DFT results

Zr5PdIn4 (space group P4/mmm) / DFT (r2SCAN) / per-atom electron population of the occupied In(5p) states 2.3 / centroid of the occupied In 5p PDOS (E_F = 0) -2.75 eV